We ran HSE06 with spin–orbit coupling on mobile holes (h⁺) in LaNbO3(TeO3) (P-1) (remark: The holes are so heavy that they may hop rather than move in bands, which the calculation assumes) and found that its thermoelectric power at 300 K and a carrier density of 1e+18 cm⁻³ is 692 μV K⁻¹, its thermoelectric power at 300 K and a carrier density of 1e+19 cm⁻³ is 493 μV K⁻¹, its thermoelectric power at 300 K and a carrier density of 1e+20 cm⁻³ is 294 μV K⁻¹ and its thermoelectric power at 300 K and a carrier density of 1e+21 cm⁻³ is 82 μV K⁻¹. We ran HSE06 with spin–orbit coupling on mobile holes (h⁺) in zinc beryllium sulfide (ZnBeS2) (Pmn21) and found that its thermoelectric power at 300 K and a carrier density of 1e+18 cm⁻³ is 542 μV K⁻¹, its thermoelectric power at 300 K and a carrier density of 1e+19 cm⁻³ is 344 μV K⁻¹, its thermoelectric power at 300 K and a carrier density of 1e+20 cm⁻³ is 150 μV K⁻¹ and its thermoelectric power at 300 K and a carrier density of 1e+21 cm⁻³ is 41 μV K⁻¹. We ran r2SCAN with spin–orbit coupling on holes in Ga4SnSb2Te (I-42m) (remark: The undoped crystal's own electrons and holes change the coefficient by 10 μV/K or more up to 10¹⁸ per cm³ at 600 K and up to 10¹⁹ at 900 K, and the second set's often at heavier doping and lower temperature too. Those values, of which some even have their sign reversed, hang on the gap, and on giving electrons and holes the same relaxation time. r2SCAN usually makes a gap too narrow. HSE06 gives these bands a gap of 0.63 eV) and found that its thermoelectric power at 300 K and a carrier density of 1e+18 cm⁻³ is 395 μV K⁻¹, its thermoelectric power at 300 K and a carrier density of 1e+19 cm⁻³ is 207 μV K⁻¹, its thermoelectric power at 300 K and a carrier density of 1e+20 cm⁻³ is 72 μV K⁻¹ and its thermoelectric power at 300 K and a carrier density of 1e+21 cm⁻³ is 29 μV K⁻¹. When conduction-band electrons in Ba4InSbO8 (Cmmm) is calculated with r2SCAN with spin–orbit coupling, the thermoelectric power at 300 K and a carrier density of 1e+18 cm⁻³ is -381 μV K⁻¹, the thermoelectric power at 300 K and a carrier density of 1e+19 cm⁻³ is -192 μV K⁻¹ and the thermoelectric power at 300 K and a carrier density of 1e+20 cm⁻³ is -59 μV K⁻¹. We ran HSE06 with spin–orbit coupling on conduction-band electrons in SrYCuSe2S (Cmcm) and found that its thermoelectric power at 300 K and a carrier density of 1e+18 cm⁻³ is -416 μV K⁻¹, its thermoelectric power at 300 K and a carrier density of 1e+19 cm⁻³ is -224 μV K⁻¹ and its thermoelectric power at 300 K and a carrier density of 1e+20 cm⁻³ is -75 μV K⁻¹. We ran r2SCAN with spin–orbit coupling on mobile holes (h⁺) in hexagonal YGaO3 (P63cm) and found that its thermoelectric power at 300 K and a carrier density of 1e+18 cm⁻³ is 795 μV K⁻¹, its thermoelectric power at 300 K and a carrier density of 1e+19 cm⁻³ is 596 μV K⁻¹, its thermoelectric power at 300 K and a carrier density of 1e+20 cm⁻³ is 399 μV K⁻¹ and its thermoelectric power at 300 K and a carrier density of 1e+21 cm⁻³ is 206 μV K⁻¹. When mobile holes (h⁺) in Cu2CdSnSeS3 (Cm) is calculated with r2SCAN with spin–orbit coupling (remark: The undoped crystal's own electrons and holes change the coefficient by 10 μV/K or more up to 10¹⁸ per cm³ at 300 K, up to 10¹⁹ at 600 K and up to 10²⁰ at 900 K, and the second set's often at heavier doping and lower temperature too. Those values, of which some even have their sign reversed, hang on the gap, and on giving electrons and holes the same relaxation time. r2SCAN usually makes a gap too narrow. HSE06 gives these bands a gap of 0.97 eV), the thermoelectric power at 300 K and a carrier density of 1e+18 cm⁻³ is 528 μV K⁻¹, the thermoelectric power at 300 K and a carrier density of 1e+19 cm⁻³ is 405 μV K⁻¹, the thermoelectric power at 300 K and a carrier density of 1e+20 cm⁻³ is 217 μV K⁻¹ and the thermoelectric power at 300 K and a carrier density of 1e+21 cm⁻³ is 71 μV K⁻¹. When conduction-band electrons in ullmannite-type IrSbSe is calculated with r2SCAN with spin–orbit coupling (remark: The undoped crystal's own electrons and holes change the coefficient by 10 μV/K or more up to 10¹⁸ per cm³ at 900 K, and the second set's often at heavier doping and lower temperature too. Those values hang on the gap, and on giving electrons and holes the same relaxation time. r2SCAN usually makes a gap too narrow. HSE06 gives these bands a gap of 1.82 eV), the thermoelectric power at 300 K and a carrier density of 1e+18 cm⁻³ is -666 μV K⁻¹, the thermoelectric power at 300 K and a carrier density of 1e+19 cm⁻³ is -468 μV K⁻¹, the thermoelectric power at 300 K and a carrier density of 1e+20 cm⁻³ is -275 μV K⁻¹ and the thermoelectric power at 300 K and a carrier density of 1e+21 cm⁻³ is -114 μV K⁻¹. When mobile holes (h⁺) in Hg3O2Cl2 (P21/c) is calculated with HSE06 with spin–orbit coupling, the thermoelectric power at 300 K and a carrier density of 1e+18 cm⁻³ is 664 μV K⁻¹, the thermoelectric power at 300 K and a carrier density of 1e+19 cm⁻³ is 466 μV K⁻¹, the thermoelectric power at 300 K and a carrier density of 1e+20 cm⁻³ is 276 μV K⁻¹ and the thermoelectric power at 300 K and a carrier density of 1e+21 cm⁻³ is 116 μV K⁻¹. We ran HSE06 with spin–orbit coupling on mobile holes (h⁺) in SbAsS3 (Pnma) and found that its thermoelectric power at 300 K and a carrier density of 1e+18 cm⁻³ is 607 μV K⁻¹, its thermoelectric power at 300 K and a carrier density of 1e+19 cm⁻³ is 410 μV K⁻¹, its thermoelectric power at 300 K and a carrier density of 1e+20 cm⁻³ is 224 μV K⁻¹ and its thermoelectric power at 300 K and a carrier density of 1e+21 cm⁻³ is 80 μV K⁻¹. We ran HSE06 with spin–orbit coupling on conduction-band electrons in Sr2Sn(Se4)(OH)6·6H2O (P-1) and found that its thermoelectric power at 300 K and a carrier density of 1e+18 cm⁻³ is -510 μV K⁻¹, its thermoelectric power at 300 K and a carrier density of 1e+19 cm⁻³ is -312 μV K⁻¹, its thermoelectric power at 300 K and a carrier density of 1e+20 cm⁻³ is -121 μV K⁻¹ and its thermoelectric power at 300 K and a carrier density of 1e+21 cm⁻³ is -17 μV K⁻¹. When conduction-band electrons in K3CaHP2O8 (C2/m) is calculated with r2SCAN with spin–orbit coupling, the thermoelectric power at 300 K and a carrier density of 1e+18 cm⁻³ is -409 μV K⁻¹, the thermoelectric power at 300 K and a carrier density of 1e+19 cm⁻³ is -218 μV K⁻¹ and the thermoelectric power at 300 K and a carrier density of 1e+20 cm⁻³ is -71 μV K⁻¹. We ran HSE06 with spin–orbit coupling on conduction-band electrons in defect chalcopyrite cadmium gallium telluride and found that its thermoelectric power at 300 K and a carrier density of 1e+18 cm⁻³ is -447 μV K⁻¹, its thermoelectric power at 300 K and a carrier density of 1e+19 cm⁻³ is -256 μV K⁻¹, its thermoelectric power at 300 K and a carrier density of 1e+20 cm⁻³ is -105 μV K⁻¹ and its thermoelectric power at 300 K and a carrier density of 1e+21 cm⁻³ is -45 μV K⁻¹. When electrons in antiperovskite Sr3SbN (Pm-3m) is calculated with r2SCAN with spin–orbit coupling (remark: The undoped crystal's own electrons and holes change the coefficient by 10 μV/K or more up to 10¹⁸ per cm³ at 600 K and up to 10¹⁹ at 900 K, and the second set's often at heavier doping and lower temperature too. Those values hang on the gap, and on giving electrons and holes the same relaxation time. r2SCAN usually makes a gap too narrow. HSE06 gives these bands a gap of 0.86 eV), the thermoelectric power at 300 K and a carrier density of 1e+18 cm⁻³ is -401 μV K⁻¹, the thermoelectric power at 300 K and a carrier density of 1e+19 cm⁻³ is -212 μV K⁻¹ and the thermoelectric power at 300 K and a carrier density of 1e+20 cm⁻³ is -73 μV K⁻¹. We ran r2SCAN with spin–orbit coupling on conduction-band electrons in indium aluminum nitride (InAlN2) (Pna21) and found that its thermoelectric power at 300 K and a carrier density of 1e+18 cm⁻³ is -299 μV K⁻¹, its thermoelectric power at 300 K and a carrier density of 1e+19 cm⁻³ is -125 μV K⁻¹ and its thermoelectric power at 300 K and a carrier density of 1e+20 cm⁻³ is -34 μV K⁻¹. When conduction-band electrons in Ba5Ta2O9(O2) (C2/c) is calculated with r2SCAN with spin–orbit coupling, the thermoelectric power at 300 K and a carrier density of 1e+18 cm⁻³ is -595 μV K⁻¹, the thermoelectric power at 300 K and a carrier density of 1e+19 cm⁻³ is -397 μV K⁻¹, the thermoelectric power at 300 K and a carrier density of 1e+20 cm⁻³ is -203 μV K⁻¹ and the thermoelectric power at 300 K and a carrier density of 1e+21 cm⁻³ is -55 μV K⁻¹.